Relaxed structures from a DFT study of Ge on In's site at the In core of the 90° Shockley partial in InP (F-43m)

They can include metastable forms and reference structures, such as a clean host or a free molecule. Learned potentials proposed many of the starting structures, and made any amorphous part.

The defect in the dipole's cell (GeIn287P288, charge +1), relaxed in r2SCAN:
576
Lattice="20.4103 -20.5032 0.021 22.9027 20.5032 -0.0398 0 0 16.707" pbc="T T T"
P 11.418 -10.666 0.024
P 18.675 -10.676 0.006
In 21.089 -9.822 0.004
P 21.139 -7.262 0.006
P 28.305 -7.267 0.001
In 8.964 -6.355 0.02
In 23.548 -6.398 0.002
In 30.704 -6.433 0.024
P 30.784 -3.867 0.01
P 37.694 -3.933 -0.001
P 8.873 -3.786 0.017
P 16.49 -3.843 -0.002
P 23.697 -3.837 -0.001
In 3.964 -2.98 0.007
In 18.936 -2.987 0.001
P 19.363 -0.452 -0.003
In 8.199 0.436 0.014
P 36.878 2.937 -0.007
P 22.072 2.99 -0.009
In 17.381 3.9 -0.006
In 24.49 3.867 -0.012
P 17.437 6.44 0.004
P 24.601 6.422 -0.005
P 31.883 6.362 0.04
In 19.831 7.281 -0.006
In 27.022 7.27 0.001
In 34.307 7.253 -0.006
P 12.647 9.779 -0.017
P 19.84 9.831 0.003
P 27.058 9.832 -0.005
In 15.041 10.619 0.031
In 22.236 10.693 -0.01
In 29.478 10.692 0.009
P 22.184 13.251 -0.015
P 29.452 13.259 -0.014
In 17.392 14.022 -0.004
In 24.588 14.104 -0.021
In 19.639 17.492 -0.032
P 3.555 -0.437 0.054
In 31.866 3.782 0.114
P 15.006 13.168 0.087
In 14.589 0.577 0.2
In 33.187 -3.089 0.29
P 33.935 -0.617 0.904
In 12.075 0.598 1.386
P 36.009 -0.63 1.743
P 12.743 -3.694 1.907
In 12.67 -6.283 2.023
P 30.051 -0.499 2.008
In 25.386 0.445 1.995
In 40.853 0.45 2.036
P 11.419 3.021 1.99
In 6.741 3.905 2.04
In 13.78 3.938 2.046
In 9.07 7.263 2.013
In 23.226 17.511 2.049
P 22.851 20.058 2.04
P 17.624 -17.505 2.088
In 20.034 -16.647 2.093
P 19.911 -14.093 2.093
P 27.081 -14.057 2.062
In 15.029 -13.263 2.099
In 22.316 -13.239 2.091
P 15.035 -10.682 2.095
P 22.285 -10.683 2.089
P 29.453 -10.697 2.067
In 31.86 -9.906 2.086
In 10.216 -9.761 2.116
In 17.464 -9.823 2.097
In 24.683 -9.819 2.089
P 31.847 -7.368 2.091
P 17.518 -7.255 2.104
P 24.721 -7.265 2.088
P 10.234 -7.171 2.105
In 19.945 -6.404 2.096
In 27.122 -6.423 2.085
P 27.228 -3.865 2.078
P 5.229 -3.813 2.104
P 20.1 -3.843 2.103
In 36.516 -3.144 2.102
In 22.525 -2.968 2.084
In 29.624 -3.04 2.095
In 7.651 -2.916 2.147
In 15.278 -2.932 2.06
P 15.911 -0.448 2.137
P 22.943 -0.427 2.065
In 4.807 0.433 2.12
In 18.283 0.427 2.114
P 4.388 2.974 2.067
P 18.505 2.982 2.083
P 25.707 2.992 2.065
In 35.544 3.722 2.081
In 28.162 3.825 2.074
In 20.899 3.855 2.084
P 35.507 6.32 2.07
P 21.004 6.411 2.085
P 28.243 6.393 2.083
P 13.839 6.469 2.079
In 30.676 7.241 2.132
In 16.245 7.26 2.094
In 23.405 7.281 2.084
P 16.245 9.805 2.115
P 23.437 9.841 2.082
P 30.707 9.824 2.097
In 18.636 10.66 2.094
In 25.848 10.699 2.082
P 18.586 13.213 2.094
P 25.815 13.262 2.071
In 20.972 14.085 2.076
In 28.231 14.128 2.078
P 20.84 16.642 2.058
In 34.227 -6.544 2.222
P 7.277 -0.371 2.233
P 33.034 2.885 2.252
P 34.168 -4.005 2.41
In 32.353 0.416 2.652
P 12.288 -0.413 3.803
In 28.829 0.427 4.041
In 37.09 0.429 3.992
P 13.856 -7.169 4.148
In 11.636 -2.881 4.079
P 26.442 -0.44 4.135
P 39.573 -0.436 4.056
In 1.145 0.434 4.145
P 14.918 2.969 4.115
P 36.851 2.972 4.15
P 7.873 3.101 4.138
In 39.29 3.843 4.131
In 10.262 3.935 4.094
P 10.259 6.474 4.108
P 24.442 16.65 4.141
In 19.641 17.527 4.134
P 21.227 -17.52 4.179
In 23.623 -16.659 4.181
P 16.274 -14.099 4.183
P 23.507 -14.106 4.177
In 18.696 -13.245 4.18
In 25.899 -13.247 4.171
P 11.42 -10.675 4.196
P 18.676 -10.685 4.18
P 25.855 -10.698 4.172
In 28.254 -9.879 4.16
In 13.831 -9.757 4.171
In 21.09 -9.83 4.179
P 21.14 -7.271 4.179
P 28.252 -7.337 4.171
In 30.663 -6.596 4.185
In 16.31 -6.362 4.186
In 23.546 -6.403 4.175
In 9.028 -6.241 4.197
P 30.644 -4.072 4.166
P 37.707 -3.904 4.204
P 16.427 -3.798 4.195
P 23.687 -3.847 4.171
P 9.065 -3.633 4.202
In 3.942 -2.991 4.184
In 18.896 -2.965 4.182
In 26.093 -2.988 4.165
P 3.555 -0.446 4.162
P 19.351 -0.433 4.248
In 14.685 0.4 4.192
In 21.785 0.437 4.184
P 29.356 2.947 4.185
P 22.082 2.987 4.168
In 17.309 3.831 4.161
In 24.501 3.856 4.156
P 17.408 6.388 4.18
P 24.614 6.419 4.165
P 31.879 6.354 4.244
In 19.804 7.25 4.173
In 34.309 7.24 4.164
In 12.655 7.286 4.167
In 27.033 7.28 4.167
P 12.643 9.824 4.173
P 19.829 9.805 4.177
P 27.079 9.85 4.165
In 15.052 10.613 4.211
In 22.224 10.677 4.171
In 29.501 10.731 4.176
P 22.177 13.235 4.163
P 29.509 13.313 4.159
In 17.396 14.043 4.189
In 24.578 14.093 4.157
In 31.849 3.774 4.334
P 15.029 13.151 4.265
In 8.354 0.587 4.392
In 32.929 -3.127 4.489
P 32.254 -0.637 5.129
In 10.846 0.592 5.639
P 30.175 -0.634 5.95
P 36.125 -0.502 6.136
In 40.829 0.435 6.147
In 29.586 -3.13 6.24
P 11.434 3.038 6.156
In 6.749 3.891 6.25
In 13.822 3.859 6.216
In 28.126 3.855 6.246
P 13.838 6.413 6.237
In 9.065 7.279 6.208
P 25.803 13.241 6.244
In 20.975 14.095 6.249
In 28.216 14.101 6.241
P 20.838 16.654 6.226
In 23.226 17.524 6.227
P 22.866 20.076 6.194
P 17.602 -17.516 6.262
In 20.02 -16.661 6.267
P 19.904 -14.103 6.27
P 27.082 -14.065 6.271
In 22.312 -13.251 6.268
In 15.068 -13.211 6.27
P 22.28 -10.693 6.268
P 29.452 -10.681 6.255
P 15.047 -10.64 6.261
In 31.855 -9.877 6.285
In 10.215 -9.766 6.283
In 17.477 -9.81 6.266
In 24.679 -9.832 6.26
P 24.71 -7.279 6.264
P 31.847 -7.338 6.298
P 10.23 -7.177 6.281
P 17.526 -7.25 6.261
In 27.113 -6.457 6.264
In 19.952 -6.402 6.265
In 12.667 -6.293 6.263
P 27.194 -3.902 6.262
P 5.202 -3.848 6.263
P 20.102 -3.846 6.26
P 12.733 -3.706 6.266
In 22.527 -2.976 6.261
In 36.509 -3.05 6.276
In 7.611 -2.928 6.266
In 15.239 -2.91 6.303
P 6.987 -0.441 6.319
P 22.941 -0.437 6.272
In 4.622 0.426 6.295
In 18.092 0.432 6.314
In 25.352 0.459 6.251
P 4.38 2.982 6.254
P 18.474 2.975 6.256
P 25.686 3.003 6.256
In 20.884 3.839 6.251
In 35.638 3.847 6.279
P 20.997 6.399 6.259
P 28.231 6.415 6.264
P 35.556 6.409 6.255
In 16.233 7.247 6.269
In 23.401 7.266 6.252
In 30.662 7.267 6.308
P 16.244 9.794 6.297
P 23.433 9.826 6.256
P 30.7 9.841 6.271
In 18.637 10.648 6.266
In 25.844 10.68 6.253
P 18.596 13.2 6.266
In 34.239 -6.531 6.367
P 15.618 -0.37 6.43
P 33.219 2.941 6.432
P 34.193 -3.987 6.486
In 33.845 0.465 6.822
P 10.589 -0.418 8.031
In 29.129 0.435 8.192
In 37.363 0.405 8.168
In 10.285 3.908 8.242
In 25.896 -13.205 8.347
In 28.281 -9.827 8.345
P 13.883 -7.202 8.341
P 23.697 -3.839 8.349
In 26.105 -2.963 8.342
In 11.27 -2.889 8.258
P 39.751 -0.453 8.277
P 26.642 -0.434 8.261
In 21.744 0.44 8.337
P 36.878 2.937 8.346
P 7.934 2.98 8.311
P 22.064 2.987 8.345
P 29.391 2.977 8.312
P 14.989 3.096 8.335
In 24.484 3.864 8.342
In 39.291 3.857 8.323
P 10.255 6.448 8.29
P 24.596 6.419 8.349
In 12.658 7.255 8.319
In 19.831 7.279 8.349
In 34.306 7.256 8.348
P 12.65 9.793 8.337
P 27.053 9.827 8.349
In 22.237 10.692 8.344
P 29.443 13.249 8.339
P 22.185 13.251 8.339
In 17.394 14.026 8.35
In 24.589 14.105 8.333
P 24.459 16.662 8.315
In 19.641 17.494 8.322
P 21.22 -17.522 8.358
In 23.615 -16.658 8.359
P 16.278 -14.087 8.36
P 23.513 -14.1 8.357
In 18.699 -13.236 8.359
P 11.417 -10.662 8.377
P 18.675 -10.675 8.357
P 25.876 -10.657 8.351
In 13.838 -9.78 8.358
In 21.09 -9.823 8.354
P 21.139 -7.263 8.355
P 28.307 -7.272 8.355
In 8.951 -6.364 8.37
In 16.331 -6.391 8.354
In 23.549 -6.399 8.353
In 30.705 -6.436 8.377
P 30.785 -3.869 8.364
P 37.696 -3.93 8.353
P 8.856 -3.806 8.37
P 16.477 -3.835 8.35
In 3.966 -2.979 8.358
In 18.926 -2.984 8.355
P 3.553 -0.438 8.429
P 19.329 -0.447 8.36
In 1.12 0.428 8.361
In 8.198 0.409 8.377
In 17.37 3.894 8.35
P 17.439 6.437 8.357
P 31.883 6.363 8.393
In 27.018 7.266 8.355
P 19.842 9.83 8.357
In 15.045 10.628 8.384
In 29.472 10.685 8.362
P 15.008 13.175 8.441
In 31.867 3.782 8.467
In 33.187 -3.089 8.643
In 14.536 0.588 8.592
P 33.936 -0.617 9.256
In 12.028 0.625 9.856
P 36.009 -0.63 10.096
P 12.736 -3.658 10.313
In 25.386 0.445 10.343
P 11.419 3.072 10.342
P 17.623 -17.505 10.441
In 20.033 -16.646 10.445
P 19.911 -14.093 10.444
P 27.087 -14.069 10.423
In 15.029 -13.262 10.45
In 22.315 -13.238 10.44
P 15.036 -10.681 10.445
P 22.286 -10.682 10.44
P 29.452 -10.69 10.431
In 31.861 -9.904 10.441
In 17.465 -9.824 10.447
In 24.684 -9.819 10.439
P 31.847 -7.366 10.448
P 24.722 -7.266 10.439
In 19.947 -6.406 10.445
In 27.123 -6.424 10.437
In 12.666 -6.259 10.402
P 27.229 -3.866 10.429
P 20.102 -3.845 10.449
In 22.527 -2.969 10.433
In 29.625 -3.041 10.447
In 15.282 -2.935 10.423
P 30.052 -0.5 10.36
P 22.943 -0.428 10.41
In 40.848 0.45 10.391
P 4.395 2.974 10.424
P 18.499 2.977 10.439
P 25.707 2.992 10.416
In 35.544 3.723 10.433
In 28.163 3.825 10.426
In 6.753 3.889 10.366
In 20.895 3.852 10.438
In 13.786 3.961 10.39
P 35.507 6.321 10.422
P 21.001 6.409 10.441
P 28.243 6.393 10.436
P 13.842 6.487 10.431
In 9.068 7.273 10.379
In 16.251 7.267 10.444
In 23.403 7.28 10.439
P 23.436 9.84 10.437
In 18.638 10.663 10.447
In 25.847 10.699 10.435
P 18.587 13.215 10.448
P 25.815 13.262 10.426
In 20.973 14.086 10.43
In 28.231 14.129 10.429
P 20.84 16.642 10.411
In 23.226 17.51 10.402
P 22.844 20.057 10.398
In 10.217 -9.759 10.47
P 17.52 -7.257 10.451
P 10.235 -7.167 10.457
P 5.229 -3.81 10.459
In 36.516 -3.143 10.456
In 7.652 -2.916 10.495
P 15.861 -0.442 10.528
In 4.811 0.433 10.493
In 18.25 0.422 10.486
In 30.677 7.242 10.486
P 16.247 9.81 10.468
P 30.708 9.825 10.45
In 34.227 -6.542 10.577
P 7.295 -0.364 10.628
P 33.034 2.885 10.604
P 34.168 -4.004 10.764
In 32.354 0.416 11.005
In 37.086 0.428 12.346
P 39.567 -0.438 12.409
P 12.176 -0.308 12.371
In 28.831 0.428 12.391
In 10.278 3.946 12.439
P 21.227 -17.518 12.532
In 23.622 -16.653 12.53
P 16.274 -14.101 12.532
P 23.503 -14.102 12.53
In 18.695 -13.245 12.531
In 25.894 -13.244 12.519
P 11.421 -10.675 12.549
P 18.677 -10.686 12.531
P 25.853 -10.696 12.525
In 28.251 -9.874 12.52
In 13.834 -9.766 12.523
In 21.09 -9.83 12.529
P 21.142 -7.272 12.529
P 28.25 -7.333 12.528
P 13.865 -7.178 12.501
In 30.662 -6.595 12.541
In 16.32 -6.373 12.539
In 23.547 -6.403 12.525
P 30.643 -4.072 12.521
P 16.445 -3.81 12.544
P 23.689 -3.847 12.521
In 3.94 -2.993 12.536
In 18.911 -2.972 12.534
In 26.094 -2.987 12.515
In 11.601 -2.845 12.474
P 3.545 -0.449 12.52
P 26.445 -0.44 12.483
In 1.136 0.436 12.5
In 21.796 0.437 12.531
P 29.357 2.948 12.537
P 14.918 2.98 12.461
P 22.086 2.987 12.519
P 36.849 2.971 12.503
P 7.885 3.132 12.504
In 17.316 3.833 12.518
In 39.288 3.842 12.483
In 24.505 3.857 12.508
P 17.403 6.388 12.534
P 24.615 6.42 12.519
P 10.262 6.476 12.478
In 19.801 7.249 12.528
In 34.309 7.239 12.518
In 12.66 7.287 12.523
In 27.035 7.281 12.52
P 12.643 9.823 12.53
P 19.827 9.804 12.531
P 27.08 9.851 12.519
In 22.223 10.676 12.525
In 29.502 10.731 12.529
P 22.176 13.234 12.518
P 29.509 13.315 12.513
In 17.395 14.041 12.543
In 24.578 14.092 12.511
P 24.44 16.648 12.495
In 19.639 17.525 12.487
In 9.031 -6.252 12.55
P 37.705 -3.906 12.558
P 9.056 -3.64 12.557
P 19.366 -0.44 12.592
In 14.659 0.425 12.594
P 31.879 6.354 12.598
In 15.052 10.611 12.566
P 15.028 13.15 12.619
In 31.85 3.773 12.687
In 32.928 -3.126 12.844
In 8.305 0.65 12.798
P 32.254 -0.636 13.483
Ge 10.765 0.66 14.009
P 30.174 -0.633 14.303
P 36.124 -0.503 14.49
In 40.822 0.434 14.5
P 11.4 2.909 14.486
P 22.856 20.073 14.545
P 17.6 -17.516 14.614
In 20.017 -16.659 14.619
P 19.9 -14.102 14.623
P 27.076 -14.05 14.624
In 15.07 -13.219 14.622
In 22.307 -13.248 14.621
P 15.052 -10.651 14.61
P 22.276 -10.69 14.621
P 29.451 -10.681 14.612
In 31.855 -9.878 14.642
In 10.218 -9.768 14.638
In 17.48 -9.816 14.619
In 24.674 -9.828 14.612
P 17.534 -7.257 14.614
P 24.707 -7.275 14.617
P 10.236 -7.177 14.636
In 27.11 -6.452 14.618
In 19.958 -6.406 14.617
In 12.677 -6.31 14.613
P 20.111 -3.851 14.614
P 27.192 -3.898 14.616
P 5.201 -3.847 14.618
P 12.763 -3.72 14.597
In 29.585 -3.128 14.594
In 36.508 -3.051 14.63
In 22.534 -2.977 14.613
In 7.614 -2.948 14.619
P 22.954 -0.438 14.619
In 4.624 0.437 14.634
In 25.361 0.46 14.601
P 4.378 2.99 14.604
P 18.484 2.976 14.609
P 25.69 3.005 14.608
In 13.822 3.804 14.578
In 20.893 3.841 14.604
In 35.637 3.846 14.633
In 6.738 3.913 14.617
In 28.129 3.856 14.599
P 13.81 6.366 14.593
P 20.999 6.401 14.612
P 28.233 6.417 14.617
P 35.556 6.406 14.608
In 16.212 7.221 14.624
In 9.063 7.28 14.572
In 23.404 7.267 14.606
P 23.434 9.827 14.61
P 30.702 9.843 14.625
In 18.626 10.636 14.62
In 25.846 10.682 14.607
P 18.591 13.19 14.62
P 25.805 13.243 14.598
In 20.97 14.089 14.602
In 28.219 14.101 14.596
P 20.834 16.65 14.579
In 23.222 17.521 14.58
P 31.846 -7.34 14.654
In 34.238 -6.532 14.722
In 15.271 -2.921 14.652
P 7.001 -0.45 14.675
In 18.132 0.431 14.662
In 30.664 7.268 14.662
P 16.232 9.773 14.651
P 34.192 -3.988 14.84
P 15.668 -0.384 14.771
P 33.218 2.94 14.786
In 33.845 0.464 15.177
P 10.591 -0.377 16.19
In 29.129 0.436 16.547
In 37.362 0.404 16.523
In 11.292 -2.894 16.55
P 39.749 -0.454 16.633
P 26.642 -0.432 16.617
In 10.278 3.86 16.612
P 10.26 6.407 16.632
P 21.217 -17.522 16.708
In 23.61 -16.654 16.715
P 16.278 -14.088 16.715
P 23.507 -14.097 16.709
In 18.699 -13.237 16.715
In 25.886 -13.195 16.702
P 25.872 -10.649 16.703
In 13.843 -9.797 16.707
In 28.277 -9.821 16.699
P 13.896 -7.225 16.683
In 16.339 -6.398 16.706
In 26.104 -2.961 16.698
In 1.119 0.428 16.704
In 21.769 0.441 16.687
P 7.911 2.993 16.673
P 29.391 2.977 16.666
P 15.003 3.092 16.694
In 39.291 3.855 16.678
In 12.655 7.239 16.679
P 24.457 16.662 16.668
